Simulation summary

orthorhombic ordered Hf$_{0.25}$Zr$_{0.75}$N in Pmmm; GGA-PBE; average DOS within approximately ±0.4 eV of the Fermi level 0.321 states/eV per atom
trigonal Al$_3$In$_3$N$_4$P$_2$ in P3m1, neutral antisite indium on the aluminum sublattice (next to 3 N and 1 P), simulation box of 36 atoms; GGA-PBE; average DOS within approximately ±0.4 eV of the Fermi level 0.098 states/eV per atom
hexagonal PtRu in P$\bar{6}$m2, neutral nitrogen interstitial, simulation box of 36 atoms; SCAN; average DOS within approximately ±0.4 eV of the Fermi level 1.214 states/eV per atom
orthorhombic Ga$_3$Pt$_5$ in Cmmm, zinc on the gallium site (next to 2 Ga and 10 Pt), 1 in every 12 substituted; vdW-DF-cx; average DOS within approximately ±0.4 eV of the Fermi level 0.282 states/eV per atom
tetragonal TaC in I4/mmm, ε$_{biaxial}$ = -1.6%, strain plane (001); r²SCAN; average DOS within approximately ±0.4 eV of the Fermi level 0.290 states/eV per atom
hexagonal NbTa$_2$C$_3$ in P$\bar{6}$m2; LDA; average DOS within approximately ±0.4 eV of the Fermi level 0.435 states/eV per atom
AuCuSn2 in P312; r²SCAN; average DOS within approximately ±0.4 eV of the Fermi level 0.334 states/eV per atom
pyrite-type PdSe$_2$; GGA-PBEsol; average DOS within approximately ±0.4 eV of the Fermi level 0.562 states/eV per atom
cubic Cu$_3$Mg$_3$As$_4$ in P$\bar{4}$3m, neutral native magnesium interstitial, simulation box of 40 atoms; GGA-PBE; average DOS within approximately ±0.4 eV of the Fermi level 0.422 states/eV per atom
NbC in F-43m, neutral H interstitial, 32-atom cell; LDA; average DOS within approximately ±0.4 eV of the Fermi level 0.477 states/eV per atom
α-Nb$_2$C in Pnma, neutral carbon vacancy, simulation box of 24 atoms; GGA-PBEsol; average DOS within approximately ±0.4 eV of the Fermi level 0.600 states/eV per atom
rhombohedral PtMg$_2$Li in R$\bar{3}$m, palladium on the platinum site, 12.5% Pd-doped, under +2% (111) epitaxial strain; GGA-PBEsol; average DOS within approximately ±0.4 eV of the Fermi level 0.360 states/eV per atom